Computed values

vacant O site near the interface of SiO<sub>2</sub> on both polar faces of Al<sub>0.25</sub>Ga<sub>0.75</sub>N, 1.1 Å into the amorphous SiO2 from interface 2, the N face, (000-1), of Al0.25Ga0.75N against SiO2, total charge 0, reaction: Si-Si + H2O → Si-OH + H-Si by RPBE (remark: one path at one site in one model; the bonds that change differ from those named; an end point may not be fully relaxed; the path dips below its end; not checked against measurements) => formation energy of the final state from the neutral site and gas-phase H<sub>2</sub>O 0.52 eV